Simulation summary

MnHf(BO3)2 (R-3), double counting: following, kelvin: 600; PBEsol+DMFT at 600 K with no U on the anions, paramagnetic; DMFT gap in the paramagnetic phase 4.0 eV; largest long-lived local moment of the paramagnet along a single axis from dynamical mean-field theory 4.8 μ_B; maximum root-mean-square z component of the instantaneous local moment in DMFT 4.85 μ_B
K4NiP2 (R-3m), double counting: following, kelvin: 1200; PBEsol+DMFT at 1200 K, paramagnetic; DMFT gap in the paramagnetic phase 0.0 eV; largest long-lived local moment of the paramagnet along a single axis from dynamical mean-field theory 0.9 μ_B; maximum root-mean-square z component of the instantaneous local moment in DMFT 1.12 μ_B
NiCoTe2 (P-3m1), double counting: fixed, kelvin: 600; PBEsol+DMFT at 600 K with a fixed double counting, paramagnetic; DMFT gap in the paramagnetic phase 0.0 eV; m*/m_DFT from DMFT 1.6; γ_DMFT per f.u. 10.1 mJ/(mol K²); largest long-lived local moment of the paramagnet along a single axis from dynamical mean-field theory 0.4 μ_B; maximum root-mean-square z component of the instantaneous local moment in DMFT 1.45 μ_B
Rb2LiMoCl6 (R3), double counting: following, kelvin: 1200; PBEsol+DMFT at 1200 K, paramagnetic; DMFT gap in the paramagnetic phase 1.2 eV; largest long-lived local moment of the paramagnet along a single axis from dynamical mean-field theory 2.8 μ_B; maximum root-mean-square z component of the instantaneous local moment in DMFT 3.00 μ_B
D022-Mn3Ga (I4/mmm), double counting: fixed, kelvin: 600; PBEsol+DMFT at 600 K with a fixed double counting, paramagnetic; DMFT gap in the paramagnetic phase 0.0 eV; largest long-lived local moment of the paramagnet along a single axis from dynamical mean-field theory 2.9 μ_B; maximum root-mean-square z component of the instantaneous local moment in DMFT 3.27 μ_B; vs expt.: Mn3Ga (tetragonal DO22, I4/mmm): band gap = 0 eV (a metal, no gap)
FeCoP (Pnma), double counting: fixed, kelvin: 600; PBEsol+DMFT at 600 K with a fixed double counting, paramagnetic; DMFT gap in the paramagnetic phase 0.0 eV; m*/m_DFT from DMFT 2.8; γ_DMFT per f.u. 45.3 mJ/(mol K²); largest long-lived local moment of the paramagnet along a single axis from dynamical mean-field theory 1.3 μ_B; maximum root-mean-square z component of the instantaneous local moment in DMFT 2.08 μ_B
Fe2TiAl (Fm-3m), double counting: fixed, kelvin: 600; PBEsol+DMFT at 600 K with a fixed double counting, paramagnetic; DMFT gap in the paramagnetic phase 0.0 eV; m*/m_DFT from DMFT 1.5; γ_DMFT per f.u. 20.5 mJ/(mol K²); largest long-lived local moment of the paramagnet along a single axis from dynamical mean-field theory 0.4 μ_B; maximum root-mean-square z component of the instantaneous local moment in DMFT 1.73 μ_B
NiV4S8 (P-1), double counting: fixed, kelvin: 600; PBEsol+DMFT at 600 K with a fixed double counting, paramagnetic; DMFT gap in the paramagnetic phase 0.0 eV; m*/m_DFT from DMFT 1.9; γ_DMFT per f.u. 74.5 mJ/(mol K²); largest long-lived local moment of the paramagnet along a single axis from dynamical mean-field theory 0.9 μ_B; maximum root-mean-square z component of the instantaneous local moment in DMFT 1.98 μ_B
hexagonal barium cobaltate, u: 10.5, double counting: following, kelvin: 600; PBEsol+DMFT at 600 K with U = 10.5 eV, paramagnetic; DMFT gap in the paramagnetic phase 0.0 eV; m*/m_DFT from DMFT 4.0; γ_DMFT per f.u. 53.7 mJ/(mol K²); largest long-lived local moment of the paramagnet along a single axis from dynamical mean-field theory 0.9 μ_B; maximum root-mean-square z component of the instantaneous local moment in DMFT 1.58 μ_B
MnCo2 (I4/mmm), double counting: fixed, kelvin: 600; PBEsol+DMFT at 600 K with a fixed double counting, paramagnetic; DMFT gap in the paramagnetic phase 0.0 eV; largest long-lived local moment of the paramagnet along a single axis from dynamical mean-field theory 3.4 μ_B; maximum root-mean-square z component of the instantaneous local moment in DMFT 3.59 μ_B
full-Heusler Co2ZrGa, double counting: fixed, kelvin: 600; PBEsol+DMFT at 600 K with a fixed double counting, paramagnetic; DMFT gap in the paramagnetic phase 0.0 eV; m*/m_DFT from DMFT 1.9; γ_DMFT per f.u. 27.8 mJ/(mol K²); largest long-lived local moment of the paramagnet along a single axis from dynamical mean-field theory 0.4 μ_B; maximum root-mean-square z component of the instantaneous local moment in DMFT 1.46 μ_B
NiCoS4 (P2/m), double counting: fixed, kelvin: 600; PBEsol+DMFT at 600 K with a fixed double counting, paramagnetic; DMFT gap in the paramagnetic phase 0.0 eV; m*/m_DFT from DMFT 2.4; γ_DMFT per f.u. 27.6 mJ/(mol K²); largest long-lived local moment of the paramagnet along a single axis from dynamical mean-field theory 0.8 μ_B; maximum root-mean-square z component of the instantaneous local moment in DMFT 1.52 μ_B
CoNi5Pt (Cm), double counting: fixed, kelvin: 600; PBEsol+DMFT at 600 K with a fixed double counting, paramagnetic; DMFT gap in the paramagnetic phase 0.0 eV; m*/m_DFT from DMFT 2.3; γ_DMFT per f.u. 116.6 mJ/(mol K²); largest long-lived local moment of the paramagnet along a single axis from dynamical mean-field theory 1.3 μ_B; maximum root-mean-square z component of the instantaneous local moment in DMFT 1.78 μ_B
CaYMnGe2 (Cmcm), double counting: fixed, kelvin: 600; PBEsol+DMFT at 600 K with a fixed double counting, paramagnetic; DMFT gap in the paramagnetic phase 0.0 eV; largest long-lived local moment of the paramagnet along a single axis from dynamical mean-field theory 3.5 μ_B; maximum root-mean-square z component of the instantaneous local moment in DMFT 3.63 μ_B
BaLaTiO4 (P4/nmm), double counting: following, kelvin: 600; PBEsol+DMFT at 600 K, paramagnetic; DMFT gap in the paramagnetic phase 0.0 eV; m*/m_DFT from DMFT 2.5; γ_DMFT per f.u. 25.6 mJ/(mol K²); largest long-lived local moment of the paramagnet along a single axis from dynamical mean-field theory 0.6 μ_B; maximum root-mean-square z component of the instantaneous local moment in DMFT 1.32 μ_B
Fe2VSi (Fm-3m), double counting: fixed, kelvin: 600; PBEsol+DMFT at 600 K with a fixed double counting, paramagnetic; DMFT gap in the paramagnetic phase 0.0 eV; m*/m_DFT from DMFT 1.9; γ_DMFT per f.u. 24.1 mJ/(mol K²); largest long-lived local moment of the paramagnet along a single axis from dynamical mean-field theory 0.6 μ_B; maximum root-mean-square z component of the instantaneous local moment in DMFT 1.76 μ_B